Simulation summary

Formula & Symmetry & Functional & Lowest Γ-point phonon frequency excluding acoustic modes (imaginary reported as negative) [cm^-1] \\
\hline
Be2Mg2STe3 & P-4m2 & MACE-MPA-0 (machine-learned potential) & 27.51 \\